Computed values

| formula | space group | method | remark | result |
|---|---|---|---|---|
| La3TaO7 | Cmmm, #65 | r²SCAN | - | energy above the convex hull 25 meV per atom; cohesion energy 7.23 eV per atom; D_calc 6.97 g/cc; E_form (SOC) -3.621 eV per atom |
| SI2O6 | C2/c, #15 | r2SCAN+rVV10 | - | energy above the convex hull 0.0 meV per atom; cohesion energy 3.28 eV per atom; D_calc 4.44 g/cc; E_form (SOC) -0.719 eV per atom |
| Nd5As2O10Cl | C2/m, #12 | r²SCAN | 4f levels left out | energy above the convex hull 0.0 meV per atom; D_calc 6.15 g/cc |
| Li4NpO5 | I4/m, #87 | r²SCAN | - | energy above the convex hull 0.0 meV per atom; cohesion energy 5.11 eV per atom; D_calc 5.86 g/cc; E_form (SOC) -2.654 eV per atom |
| Sr4Nb2O9 | P63/m | r²SCAN | - | energy above the convex hull 0.0 meV per atom; cohesion energy 6.22 eV per atom; D_calc 4.80 g/cc |
| Mg2In2Se5 | P-3m1, #164 | r2SCAN+rVV10 | - | energy above the convex hull 11 meV per atom; cohesion energy 3.52 eV per atom; D_calc 4.86 g/cc |
| HgVO3 | P-1, #2 | r2SCAN+rVV10 | - | energy above the convex hull 0.0 meV per atom; cohesion energy 4.76 eV per atom; D_calc 7.09 g/cc; E_form (SOC) -1.910 eV per atom |
| AlVSbO6 | P42nm, #102 | r2SCAN+U | - | energy above the convex hull 0.0 meV per atom; D_calc 5.42 g/cc; E_form (SOC) -2.439 eV per atom |